Computed values

At the DFT-r2SCAN level, the (001) surface of ordered FeSe1.5S0.5 (space group Pm) (Se-terminated, with Fe and S beneath, from the bulk band edges) shows an electron affinity of 4.26 eV.
According to DFT-HSE06, the (101) surface of La2MoO6 (space group I-42m) (La-terminated, with O beneath, from the bulk band edges) has an electron affinity of 1.68 eV.
At the DFT-r2SCAN level, the (001) surface of double perovskite tricalcium tungstate (O-terminated, with Ca beneath, from the bulk band edges) shows an electron affinity of 1.69 eV.
At the r2SCAN+rVV10 level, the (010) surface of BaGa2Se4 (space group Cccm) (terminated by half a plane of Ba, with Se beneath, from the bulk band edges) shows an electron affinity of 1.99 eV.
At the r2SCAN+U level, the (001) surface of CaTi2O4-type iron(II,III) oxide (FeO-terminated, with O beneath, from the bulk band edges) shows an electron affinity of 4.51 eV.
According to DFT-HSE06, the (10-1) surface of Sr3IrO6 (space group P2_1/c) (O-terminated, with O beneath, from the bulk band edges) has an electron affinity of 4.12 eV.
According to DFT-HSE06, the (110) surface of Zn2SnSiAs4 (space group I-4) (ending in As over ZnSi, from the bulk band edges) has an electron affinity of 4.09 eV.
According to DFT-HSE06, the (112) surface of SrAgAsO4 (space group Cmcm) (ending in O over O, from the bulk band edges) has an electron affinity of 3.11 eV.
According to DFT-r2SCAN, the (021) surface of post-perovskite MgGeO3 (space group Cmcm) (ending in half a plane of Ge over O, from the bulk band edges) has an electron affinity of 3.73 eV.
According to DFT-r2SCAN, the (001) surface of samsonite (Ag4MnSb2S6) (S-terminated, with Sb beneath, from the bulk band edges) has an electron affinity of 4.26 eV.
At the DFT-r2SCAN level, the (100) surface of SrS2 (strontium disulfide) (space group I4/mcm) (S-terminated, with Sr beneath, from the bulk band edges) shows an electron affinity of 2.88 eV.
At the DFT-HSE06 level, the (100) surface of Na2S2O7 (sodium pyrosulfate) (space group P-1) (O-terminated, with NaO beneath, from the bulk band edges) shows an electron affinity of 1.04 eV.